reaction cyclo[CCCCHCHCH]* → CCHCHCHCC* on Si-terminated tetragonal WSi2(112)
functional: RPBE//rev-vdW-DF2
remark: the barrier may be too low, as DFT didn't follow the whole path
E_a from the adsorbed reactant: 3.05 eV

the reaction CH3C(C)C(CH2)CH3* + O* → CH3C(C)C(CH)CH3* + OH* on Ru(0001)
functional: rev-vdW-DF2
C-H bond length in the transition state (breaking bond): 1.49 angstrom
d(H–O) at the transition state for the incipient bond: 1.33 angstrom
TS imaginary mode frequency with a frozen slab (absolute value): 1557 cm-1
q_ads(TS), net Bader charge: -1.41 e
zero-point energy contribution to the forward activation barrier: -0.16 eV

amorphous Si₂N₂O slab bearing NH₂ (1.7 nm⁻²), OH (3.4 nm⁻²) and NH (3.4 nm⁻²), reaction N-H* + B2H6 → N-B2H5* + H2, 1.18 nm² periodic slab, gas held at 10 Pa
functional: transition-state theory on r2SCAN+rVV10
remark: this method missed its lab check on sticking probabilities; a lower path may exist; its edge-sharing tetrahedra may be unusually reactive; one patch of a glass that a learned potential made; other bonds change too; the slab has a lower form; with estimated vibrations
log10 A (s⁻¹), reaction from the adsorbed state, 250 °C: 11.5
log10(k/s⁻¹) from the adsorbed state at 250 °C: -0.2

reaction 3 Ni(CH2CHCH2)2(g) + H2(g) + SiH4(g) → Ni3Si(s) + 6 CH3CHCH2(g)
functional: ωB97M(2) with measured sublimation enthalpies and rev-vdW-DF2's formation energy of the solid
remark: the same calculation in ωB97M-V missed its lab check
enthalpy of reaction at 298 K: -3.50 eV

AlMe3 adsorbed on fluorinated bixbyite In2O3(111), with 3.4 bridging F per nm², adsorbed as the whole molecule, 0.56 per square nanometre
functional: r2SCAN+rVV10
remark: not checked against measurements; counts from the monomer, though the vapour can be largely dimers; at best metastable, as a reacted form is lower in r2SCAN+rVV10
adsorbate binding energy E_b (more negative = stronger binding): -2.07 eV

P21/c Hf₀.₅Zr₀.₅O₂ with 6.25% of the cations replaced by Si, in-plane lattice fixed to the polar phase's (001) plane at -3% biaxial strain, most stable orientation of this phase, one Hf₁₅Zr₁₅Si₂O₆₄ special quasirandom structure
functional: r2SCAN+rVV10
remark: the monoclinic phase is strongly distorted
average Bader charge per Si atom: 3.31 e
average Bader charge per Hf atom: 2.72 e
average Bader charge per Zr atom: 2.68 e
average Bader charge per O atom: -1.37 e

amorphous In-Ga-Zn oxide (In:Ga:Zn = 10:1:1), O atom (bonded to 4 In at 2.11 to 2.29 Å), defect-free, quenched sample 2
functional: LAK on r2SCAN geometries
remark: such values missed their lab check; a learned potential made the glass
¹⁷O NMR quadrupolar coupling parameter C_Q: 2.10 MHz

polar orthorhombic (Pca21) HfO2 with La on 6.25% of the cation sites and compensating vacancies on 1.56% of the O sites, (111) film at -2% biaxial strain, one quasi-random Hf30La2O63 cell, single domain, axis 1 the long one and 3 along the polarization as counted from fluorite
functional: DFT-PBEsol
remark: not checked against measurements
piezoelectric strain coefficient d33,f of a clamped thin film, normal to the film plane: -7.05 pm/V

In-Ga-O in the amorphous phase (In:Ga at. ratio 3:1), In atom (bonded to 4 O; to 5 O without the defect; 2.63 Å from the defect) at an O vacancy holding one H (charge +1; as H on metal; the missing O was bonded to 2 In and 1 Ga; nearest metals Ga at 1.8 Å, In at 2.6 Å, In at 2.6 Å, Ga at 2.9 Å and In at 3.6 Å)
functional: HSE06 on r2SCAN geometries
remark: such values missed their lab check, which had only other elements; a learned potential made the glass
nuclear quadrupole interaction constant C_Q(¹¹⁵In): -358 MHz

α-quartz SiO2 (space group P3221), S on O's site next to a vacancy of O, net spin 0 μB at charge 0 and 1 μB at charge -1
functional: DFT-HSE06
remark: the same atoms are lower as another defect; such energies were too low in their lab check
Franck-Condon photoionization energy for electron release from charge -1: 2.02 eV
E_em^vert (h⁺ capture, initial q = -1): 5.80 eV

gas-phase reaction SiMe3(OEt) → SiMe3(OH) + C2H4
functional: ωB97M-V//PBE0-D3(BJ)
remark: not checked against measurements
reaction enthalpy at 298 K: 57.3 kJ/mol
free energy change ΔG for the reaction at 298 K, 1 bar: 10 kJ/mol
free energy change ΔG for the reaction at 500 K, 1 bar: -24 kJ/mol
free energy change ΔG for the reaction at 700 K, 1 bar: -59 kJ/mol

TaSi₂ (space group P6₂22), Ni-on-Si substitution, element-rich limits at μ_i = μ_i(pure element) or where a vacancy formation energy reaches zero, other compounds neglected
functional: DFT-r2SCAN
remark: not checked against measurements
dissolution energy of Ni from bulk Ni (Ta-rich): -0.21 eV
dissolution energy of Ni from bulk Ni (Si-rich): 0.48 eV